| Compound | Case | Theory | Remark | Result |
|---|---|---|---|---|
| HfO₂(1̄11) (monoclinic, hydroxylated, 2.3 terminal OH nm⁻² + 2.3 bridging OH nm⁻²) | O atom (in C2H7OSi; bonded to H and Si, and to Hf of the surface) of the adsorbed product of the step O-SiMe2(NMe2)* + H2O → O-SiMe2(OH)* + HNMe2 (earlier: SiMe2(NMe2)2 binds at O-H and loses NMe2 as HNMe2), θ = 0.76 nm⁻² | r2SCAN ΔSCF on r2SCAN+rVV10 geometries | its lab check passed, but had no case like this; the product may have lower forms | O 1s core ionization energy (relative to the vacuum level of the surface with no adsorbate, calibrated using one experimental peak) 538.27 eV; O 1s chemical shift referenced to the substrate's own O 1s line 3.07 eV; initial-state contribution to the substrate-referenced oxygen 1s binding-energy shift 1.65 eV; final-state contribution to the O 1s core-level shift relative to the substrate peak 1.42 eV |
| a-InGaZnO₄ (6.9 OH/nm²) | surface O atom (bonded to H and Ga, and to Si of the adsorbate; 1.4 Å below the adsorbate-free surface's top heavy atom) beside intact adsorbed SiH3(NMe2), θ = 0.86 nm⁻² | PBEsol ΔSCF on r2SCAN+rVV10 geometries | its lab check passed, but had no case like this; one small patch, and a learned potential made the glass; the surface is metastable, as it has a lower form; partly dissociated, with a bond stretched by over 18% | O 1s core ionization energy (relative to the vacuum level of the surface with no adsorbate, calibrated using one experimental peak) 537.14 eV; O 1s chemical shift referenced to the substrate's own O 1s line 2.50 eV |
| α-cristobalite SiO₂(101) surface with 4.9 single silanol groups per nm² | O atom (in C9H17HfN2O3; bonded to O and C; accepting an H bond from O) of the adsorbed product of the step O-Hf(C5H5)(NMe2)2* + O3 → O-Hf(C5H5)(NMe2)(NMeCH2-OOOH)* (earlier: HfCp(NMe2)3 binds at O-H and loses NMe2 as HNMe2), θ = 0.61 nm⁻² | r2SCAN ΔSCF on r2SCAN+rVV10 geometries | its lab check passed, but had no case like this; the product may have lower forms; less sure, as electrons probably drifted into a level that the hole pulls down | O 1s core ionization energy (relative to the vacuum level of the surface with no adsorbate, calibrated using one experimental peak) 539.19 eV; O 1s chemical shift referenced to the substrate's own O 1s line 1.21 eV; final-state contribution to the O 1s core-level shift relative to the substrate peak -0.76 eV |
| Mo(110), with half a layer of O in threefold hollows (2×1) | surface O atom (bonded to 3 Mo, and to Ti of the adsorbate; 0.1 Å above the adsorbate-free surface's top heavy atom; one of 2 alike) beside intact adsorbed TiCl4, coverage 0.89 per nm² | RPBE ΔSCF on r2SCAN+rVV10 geometries | its lab check passed, but had no case like this; partly dissociated, with a bond stretched by over 18%; at best metastable, as a reacted form is lower | Fermi-referenced O 1s XPS binding energy calibrated to a single measured peak 530.65 eV |
| Al₂O₃(0001) (α phase, clean surface) | surface O atom (bonded to 3 Al, and to Si of the adsorbate; 0.1 Å below the adsorbate-free surface's top heavy atom; one of 3 alike) beside reacted SiH2 (split into Si (on O) and 2 × H (on Al)), θ = 0.73 nm⁻² | HSE06 ΔSCF on r2SCAN+rVV10 geometries | its lab check passed, but had no case like this; other products may be lower | O 1s core ionization energy (relative to the vacuum level of the surface with no adsorbate, calibrated using one experimental peak) 536.15 eV; O 1s chemical shift referenced to the substrate's own O 1s line 0.92 eV |
| 1 ML H(fcc)/Ru(0001) | O atom (bonded to O, and to Ru of the surface) of intact adsorbed O2, θ = 0.99 nm⁻² | r2SCAN ΔSCF on r2SCAN+rVV10 geometries | at best metastable, as a reacted form is lower; a bond of the surface opens | Fermi-referenced O 1s XPS binding energy calibrated to a single measured peak 530.35 eV |
| monoclinic ZrO₂(1̄11) hydroxylated to 4.5 bridged OH groups/nm² | surface O atom (bonded to H and Zr; accepting an H bond from O; 0.8 Å above the adsorbate-free surface's top heavy atom) beside intact adsorbed EtOH, θ = 0.75 nm⁻² | PBEsol ΔSCF on r2SCAN+rVV10 geometries | its lab check passed, but had no case like this; a bond of the surface opens | O 1s core ionization energy (relative to the vacuum level of the surface with no adsorbate, calibrated using one experimental peak) 535.89 eV; O 1s chemical shift referenced to the substrate's own O 1s line 1.06 eV |
| (2×2) phase of fcc-site O on Ir(111) at 1/4 ML coverage | surface O atom (bonded to 3 Ir, and to Zr of the adsorbate; 0.1 Å above the adsorbate-free surface's top heavy atom) beside intact adsorbed Zr(NMe2)4, θ = 0.98 nm⁻² | RPBE ΔSCF on r2SCAN+rVV10 geometries | its lab check passed, but had no case like this | Fermi-referenced O 1s XPS binding energy calibrated to a single measured peak 530.44 eV |